Compound; Space group; Case; Method; Remark; Result
Cu9Al7Te16; P-4; (201) surface; RPBE; -; "E_ad of H using RPBE 0.00 eV; E_ads of CO (RPBE) -0.48 eV; H adsorption energy minus CO adsorption energy (RPBE) 0.48 eV"
CaY8PtTe8; R-3; (2-1-16) surface; RPBE; -; E_ad of H using RPBE -0.55 eV
Ti2Co2SnTe (112) surface; P-4m2, No. 115; -; RPBE; -; E_ad of H using RPBE -0.82 eV
LiMgNiZn3 (10-10) surface; P63mc, No. 186; -; RPBE; -; E_ad of H using RPBE -0.13 eV
SrRhGe3; P4/nmm; (001) surface; RPBE; relaxed again to a c axis 7% longer than its try's; E_ad of H using RPBE -0.12 eV
Li2CuP (0001) surface; P63/mmc, No. 194; slab: large; RPBE; -; "E_ad of H using RPBE 0.57 eV; E_ads of CO (RPBE) -0.27 eV; H adsorption energy minus CO adsorption energy (RPBE) 0.84 eV"
IrNb3Mo2Te8 (010) surface; P1, No. 1; -; RPBE; -; "E_ad of H using RPBE 0.13 eV; E_ad of S using RPBE 0.00 eV; RPBE adsorption energy difference E_ads(H) − E_ads(S) 0.14 eV"
ScHfAsP; P63/mmc, No. 194; -; RPBE; -; "E_ad of H using RPBE -1.00 eV; E_ads of CO (RPBE) -2.44 eV"
beta-Li3TaO4 (010) surface; -; -; RPBE; -; E_ad of H using RPBE 1.85 eV
ScZrBi2 (10-10) surface; P-3m1, No. 164; -; RPBE; -; "E_ad of H using RPBE -0.46 eV; E_ads of NH (RPBE) -0.81 eV; H adsorption energy minus NH adsorption energy (RPBE) 0.35 eV"
Mn3SnC (100) surface; Pm-3m, No. 221; slab: large; RPBE; relaxed again into space group R-3m, with a volume 8% smaller than its try's; "E_ad of H using RPBE -0.14 eV; E_ad of Cl using RPBE -1.11 eV; RPBE adsorption energy difference E_ads(H) − E_ads(Cl) 0.97 eV"